Compound & Space group & Method & Bandgap calculated with the PBE0 hybrid functional [eV] \\
\hline
hexagonal CsY2CuO4 & P-6m2, No. 187 & PBE0 & 4.01 \\